Formula, Space group, Method, Result
ordered Zr0.5Ti0.5Se2, C2, r2SCAN+D3(BJ), formation enthalpy -1.42 eV per atom
C1 Ge7, Pmm2, HSE06 hybrid DFT, average DOS within approximately ±0.2 eV of the Fermi level 0.018 states/eV per atom